FeBi₂ScO₆ (R3), Sn_Bi (site 2 of 2), 1 in 6 by PBEsol -> cell spin magnetic moment 14 μ_B, maximum spin magnetic moment on a single atom 3.882 μ_B
portlandite (CaH₂O₂), P_O, 1 in 12 by r2SCAN+rVV10 -> cell spin magnetic moment 1 μ_B, maximum spin magnetic moment on a single atom 0.383 μ_B
WMoSe2Te2 (P-6m2), neutral Li interstitial, 24-atom cell by rev-vdW-DF2 (remark: doubtful) -> cell spin magnetic moment 0.254 μ_B, maximum spin magnetic moment on a single atom 0.074 μ_B
Ge₅Si (P6₃mc), V_Ge× (site 2 of 5), 36-atom cell by LDA (remark: doubtful: the moment doesn't fit the electron count, so bands are partly filled on this k-mesh) -> cell spin magnetic moment 0.595 μ_B, maximum spin magnetic moment on a single atom 0.237 μ_B
PbTiSb2 (R3m), neutral Ti-on-Pb antisite, 28-atom cell by PBE -> cell spin magnetic moment 2 μ_B, maximum spin magnetic moment on a single atom 0.585 μ_B
PbClI (Pnma), Te_Cl, 1 in 8 by PBEsol -> cell spin magnetic moment 1 μ_B, maximum spin magnetic moment on a single atom 0.257 μ_B
Cs2MnS2 (Ibam), P substituting for S, 25% P by LDA -> cell spin magnetic moment 9 μ_B, maximum spin magnetic moment on a single atom 4.222 μ_B
In₃AgNa₂S₆ (C2/m), P_S (site 2 of 2), 1 in 18 by r2SCANh (remark: doubtful) -> cell spin magnetic moment 0.500 μ_B, maximum spin magnetic moment on a single atom 0.116 μ_B
Mn₂CaSb₂ (P3̄m1), Ca_Sb×, under -2.4% of biaxial strain in the (0001) plane (on the ordered crystal's own axes), 30-atom cell by r2SCAN -> cell spin magnetic moment 0.634 μ_B, maximum spin magnetic moment on a single atom 4.046 μ_B
2H-WSe₂ (P6₃/mmc), Hᵢ×, under +0.8% of biaxial strain in the (0001) plane, 24-atom cell by HSE06 (remark: doubtful) -> cell spin magnetic moment 0.500 μ_B, maximum spin magnetic moment on a single atom 0.110 μ_B
ferroelectric TaLiO₃, Ta_Li×, 40-atom cell by PBEsol -> cell spin magnetic moment 2 μ_B
AlN, V_Al× in a sheet, 32-atom cell by PBE -> cell spin magnetic moment 3 μ_B, maximum spin magnetic moment on a single atom 0.575 μ_B